{"compound": "reaction Ir(MeCp)(chd)* + O* → Ir(cyclo[C(CH2)CHCHCHCH])(chd)* + OH* on Ir(211)", "system": "chd: 1,3-cyclohexadiene", "method": "r2SCAN+rVV10//rev-vdW-DF2", "remark": "this method puts whole depositions too far uphill; a pose with a barely broken bond is lower", "reaction energy (each species adsorbed separately) [eV]": -1.05}
{"compound": "MoSi₂(101̄1) surface reaction SiF₃N(CH₃)₂* → SiF₂N(CH₃)₂* + F* (hexagonal crystal structure, Si-terminated slab)", "method": "rev-vdW-DF2", "remark": "not checked against measurements", "reaction energy (each species adsorbed separately) [eV]": -0.66}
{"compound": "otherwise H-terminated Si(110)", "system": "reaction SiH2CH3* + H* → SiH2* + CH4(g) (elimination from an adsorbed fragment; the group's CH3 leaves with the other site's H) at two bonded surface atoms (Si-SiH2CH3 and Si-H), in-plane supercell area of 1.25 nm²", "method": "HSE06-D3(BJ)//r2SCAN+rVV10 with a CCSD(T) cluster correction", "remark": "not checked against measurements; other bonds change too; the path's product lies well above the lowest", "reaction energy (to the separated products) [eV]": 2.67, "desorption energy of the gaseous product [eV]": 0.14}
{"compound": "the reaction C2H6* → 2 CH3* on Mo(110)", "method": "r2SCAN+rVV10//rev-vdW-DF2", "remark": "not checked against measurements", "reaction energy (each species adsorbed separately) [eV]": -1.09}